Simulation summary

| compound | symmetry | system | theory | result |
|---|---|---|---|---|
| Cd2Zn6SeS5Te2 | Cmm2 | biaxial ε∥ = +1%, (001) plane | PBE | longest center-to-vertex distance in the Cd coordination polyhedron 2.648 Å; ε⊥ (normal to the (001) plane) -1.203 % |
| ordered Mg0.6Cd0.4O | Immm | biaxial ε∥ = +3%, (001) plane | PBEsol | longest center-to-vertex distance in the Cd coordination polyhedron 2.387 Å; ε⊥ (normal to the (001) plane) -2.025 % |
| CoCdSb2S2 | Pm | biaxial ε∥ = -3%, (001) plane | LDA | longest center-to-vertex distance in the Cd coordination polyhedron 2.860 Å; ε⊥ (normal to the (001) plane) 2.611 % |
| CdTe5 | Pmna | +0.5% strain applied along the [010] axis | PBE+D3(BJ) | longest center-to-vertex distance in the Cd coordination polyhedron 3.075 Å; mean transverse strain ε_trans -0.160 % |